Crystal	Symmetry	Method	Mean distance from the Cr site to its 6 nearest neighbours [Å]
monoclinic LiCrS2	No. 12	DFT-PBEsol	2.378
monoclinic CuCr2O3	No. 12	DFT-PBEsol	2.114
Nb3CrC2N2	Cm	DFT-PBEsol	2.131
monoclinic H2PbCr2As2O10	No. 12	DFT-PBE	2.009
monoclinic Pd2CrNiO4	No. 10	DFT-PBEsol	1.936